Computed values

Q: What does rMS-RPBEl give for ordered TiMo$_{0.5}$W$_{0.5}$Ag$_{3}$Al$_{3}$ (Fmmm) (remark: doubtful: it includes the strain energy of another functional's geometry)?
A: The mixing energy relative to TiMoAg$_{3}$Al$_{3}$ and TiWAg$_{3}$Al$_{3}$ in the Pmmm structure is -0.345 meV/atom.